Computed values

compound; space group; theory; result
anti-bixbyite Ca3N2; -; r2SCAN; "average Bader charge of Ca 1.38 e; average Bader charge of N -2.07 e"
HoCo5P3; No. 62; r2SCAN; "average Bader charge of Ho 1.63 e; average Bader charge of Co 0.10 e; average Bader charge of P -0.71 e"
Y2NiIr3Ge4; No. 115; r2SCAN; "average Bader charge of Y 1.82 e; average Bader charge of Ni -0.13 e; average Bader charge of Ir -1.40 e; average Bader charge of Ge 0.18 e"
Heusler Ni2TiAl; -; r2SCAN; "average Bader charge of Ni -1.49 e; average Bader charge of Ti 1.41 e; average Bader charge of Al 1.57 e"
C14H8ClCuN4; P2/c; r²SCAN+rVV10; "average Bader charge of Cu 0.73 e; average Bader charge of C 0.31 e; average Bader charge of N -1.28 e; average Bader charge of H 0.09 e; average Bader charge of Cl -0.68 e"
BaCaIr2Si2; No. 99; r²SCAN+rVV10; "average Bader charge of Ba 1.04 e; average Bader charge of Ca 1.26 e; average Bader charge of Ir -1.54 e; average Bader charge of Si 0.39 e"
Rb2Tl2Te2S; C2/m; r²SCAN+rVV10; "average Bader charge of Rb 0.81 e; average Bader charge of Tl 0.44 e; average Bader charge of Te -0.77 e; average Bader charge of S -0.97 e"
Nb2Fe2BiSb; No. 6; r2SCAN; "average Bader charge of Nb 1.04 e; average Bader charge of Fe -0.66 e; average Bader charge of Bi -0.37 e; average Bader charge of Sb -0.39 e"
HgTcO4F; No. 12; r²SCAN+rVV10; "average Bader charge of Hg 1.33 e; average Bader charge of Tc 2.63 e; average Bader charge of O -0.83 e; average Bader charge of F -0.65 e"
K2Re3S6; No. 15; r2SCAN; "average Bader charge of K 0.83 e; average Bader charge of Re 1.00 e; average Bader charge of S -0.78 e"
C; No. 194; r²SCAN+rVV10; average Bader charge of C 0.00 e
C16H14BN6Tl; No. 4; r²SCAN+rVV10; "average Bader charge of Tl 0.73 e; average Bader charge of B 2.06 e; average Bader charge of C 0.23 e; average Bader charge of N -1.03 e; average Bader charge of H -0.02 e"
AuNbS2; No. 187; r2SCAN; "average Bader charge of Au 0.18 e; average Bader charge of Nb 1.53 e; average Bader charge of S -0.85 e"
CsScSn2F8; No. 2; r2SCAN; "average Bader charge of Cs 0.93 e; average Bader charge of Sc 2.26 e; average Bader charge of Sn 1.58 e; average Bader charge of F -0.79 e"
C15H5BBr2Cl4F2N2O; No. 2; r²SCAN+rVV10; "average Bader charge of C 0.24 e; average Bader charge of H 0.07 e; average Bader charge of B 2.44 e; average Bader charge of O -1.20 e; average Bader charge of N -1.48 e; average Bader charge of Br 0.05 e"
MgNi2Al; No. 225; r2SCAN; "average Bader charge of Mg 1.59 e; average Bader charge of Ni -1.53 e; average Bader charge of Al 1.46 e"
SrZn3Ga2; No. 12; r2SCAN; "average Bader charge of Sr 1.35 e; average Bader charge of Zn -0.09 e; average Bader charge of Ga -0.54 e"
Fr2TlGaCl6; No. 225; r²SCAN+rVV10; "average Bader charge of Fr 0.89 e; average Bader charge of Tl 0.76 e; average Bader charge of Ga 1.68 e; average Bader charge of Cl -0.71 e"
Ni3Al2B2; No. 65; r2SCAN; "average Bader charge of Ni -0.87 e; average Bader charge of Al 1.88 e; average Bader charge of B -0.57 e"
Rh2PdSi2; No. 127; r2SCAN; "average Bader charge of Rh -0.77 e; average Bader charge of Pd -0.19 e; average Bader charge of Si 0.87 e"
C16H15BrN2O2; No. 4; r²SCAN+rVV10; "average Bader charge of C 0.16 e; average Bader charge of H 0.10 e; average Bader charge of O -0.98 e; average Bader charge of N -0.99 e; average Bader charge of Br -0.08 e"
Zr(HPO3)2; No. 164; r²SCAN+rVV10; "average Bader charge of Zr 2.84 e; average Bader charge of H -0.57 e; average Bader charge of P 3.70 e; average Bader charge of O -1.52 e"
Sr3Fe2IrO9; No. 12; r²SCAN+U; "average Bader charge of Sr 1.63 e; average Bader charge of Fe 1.91 e; average Bader charge of Ir 2.24 e; average Bader charge of O -1.22 e"
Sr3AlTi2O9; P-3m1; r2SCAN; "average Bader charge of Sr 1.62 e; average Bader charge of Al 2.60 e; average Bader charge of Ti 2.33 e; average Bader charge of O -1.35 e"